DFT results

Compound, Space group, Theory, Volume [Å^3/atom]
In2Ga2N3As, "Pmm2, #25", r2SCAN, 16